Simulation summary

| formula | space group | system | functional | result | observed |
|---|---|---|---|---|---|
| orthorhombic CaF₂ | - | - | DFT-PBEsol | lowest optical phonon at the zone centre (negative if imaginary) 84.72 cm⁻¹; mean electronic relative permittivity 2.480; long-wavelength refractive index (mean over directions) 1.575 | CaF2 (Fm-3m): electronic permittivity 2.056 (at visible frequencies); CaF2 (fluorite, Fm-3m): refractive index 1.434 (visible light) |
| ReSTe | #160 | (0001)-plane biaxial strain: +2%, cell clamped out of plane | r2SCAN+rVV10 | density of states within about 0.2 eV of the Fermi level 0.880 states/eV per atom; mean Fermi velocity 2.565 10⁵ m/s | - |
| SnZn₆SeTe₆ | #8 | - | HSE06@PBE | calculated smallest direct gap 1.002 eV | - |
| Pb2AlNbO6 | P4/mmm | - | DFT (LDA) | formation energy -2.5 eV per atom | - |